At the BLYP level, a (110) film of TaOsSb (about 13 Å thick (on the ordered crystal's own axes), with P for the outermost Sb) shows an electron work function of 3.56 eV.
According to HSE06, the (11-20) surface of Pt3NiAl5 (space group P3m1) (6.2 Å film) has an electron work function of 4.54 eV.
According to PBEsol, a Br<sub>Se</sub> center in a sheet of Mo<sub>2</sub>S<sub>2</sub>SeTe (1 out of 6) (remark: doubtful) has an electron work function of 3.69 eV.
According to PBEsol, the (100) surface of Ca2ZnN2 (space group I4/mmm) (7.1 Å film) has an electron work function of 2.59 eV.
According to LDA, the (311) surface of AuIn2 (space group Fm-3m) (9.9 Å film) has an electron work function of 4.46 eV.
At the HSE03 level, a Hf<sub>2</sub>Ga<sub>2</sub>Al(100) slab (space group Fdd2) (d<sub>slab</sub> = 7.0 Å) shows an electron work function of 4.00 eV.
At the HSE06 level, the (11-20) surface of NiCuAl2 (space group R3m) (6.8 Å film) shows an electron work function of 4.16 eV.
According to HSE12s, a sheet of Fe2Te (space group P-3m1) (2 layers) (remark: doubtful: this k-mesh is coarse for a metal) has an electron work function of 4.07 eV.
According to HSE06, a ZrNiSi<sub>2</sub>(001) slab (space group Cmcm) (d<sub>slab</sub> = 3.8 Å) has an electron work function of 4.69 eV.
At the r²SCAN level, an ordered Hf<sub>0.5</sub>Ti<sub>0.5</sub>Ge<sub>2</sub>(110) slab (space group C2/m) (d<sub>slab</sub> = 5.9 Å) shows an electron work function of 4.14 eV.
At the PBEsol level, a Nb<sub>6</sub>Mo<sub>5</sub>Pt(001) slab (space group Immm) (d<sub>slab</sub> = 20.3 Å) shows an electron work function of 4.70 eV.
According to PBEsol, a WRu<sub>2</sub>Zn(110) slab (space group Fm-3m) (d<sub>slab</sub> = 6.4 Å) has an electron work function of 4.86 eV.
According to PBEsol, a La<sub>3</sub>Al<sub>3</sub>Si(010) slab (space group Imm2) (d<sub>slab</sub> = 6.6 Å) has an electron work function of 3.27 eV.
At the rev-vdW-DF2 level, a LaPdZn<sub>2</sub>Si(100) slab (space group Imm2) (d<sub>slab</sub> = 8.5 Å) shows an electron work function of 3.68 eV.
At the PBEsol level, a (100)-oriented film of Co<sub>2</sub>N (thickness: approx. 8 Å) shows an electron work function of 4.56 eV.
According to PBEsol, a V<sub>7</sub>Mo<sub>2</sub>(100) slab (space group C2/m) (d<sub>slab</sub> = 13.5 Å) has an electron work function of 3.94 eV.